Calculated properties

Crystal	Space group	Functional	Remark	Reaction energy for loss of gadolinium as a solid [eV/atom]
tetragonal Gd2Pd5Pt	P4/mmm	r²SCAN	the crystal is unstable	3.33
cubic GdPdBi	F-43m	r²SCAN	-	2.46